Simulation summary

We ran r2SCAN+rVV10 on the band of the O-H stretch of OH bonded to Si (one mode per cell) at the reacting site before the step O-SiMe3* + GaMe3 → O-GaMe2* + SiMe4 (earlier: SiMe3(NMe2) binds at O-H and loses NMe2 as HNMe2) on OH-terminated α-cristobalite SiO2(101) with 4.9 single Si-OH groups per nm² (slab model with a cell area of 1.6 nm²) and found that its mean length of the stretching bonds is 0.963 Å and its Cartesian force constant between the bond's two atoms (along the bond) is 48.9 eV/Å².